Crystal & System & Functional & Restoring force on SiH$_{3}$ at 53.9 fs [eV/Å] & Restoring force on SiH$_{3}$ at 62.84 fs [eV/Å] & Restoring force on SiH$_{3}$ at 71.94 fs [eV/Å] & Restoring force on SiH$_{3}$ at 82.04 fs [eV/Å] & Restoring force on SiH$_{3}$ at 92.64 fs [eV/Å] & Restoring force on SiH$_{3}$ at 104.45 fs [eV/Å] \\
\hline
H-saturated Si(110) (one H per surface Si) after addition of 9.6 H/nm² & recoil ejection of SiH3 from the surface, single trajectory, recoil energy 8.292 eV, whole SiH$_{3}$ group kicked along the outward surface normal, 1 Si–Si bond to the surface, group's Si atom 2.44 Å below the topmost atom, 1.25 nm² cell, 0 K & r²SCAN molecular dynamics & 1.07 & 1.40 & 1.56 & 1.56 & 1.07 & 0.89 \\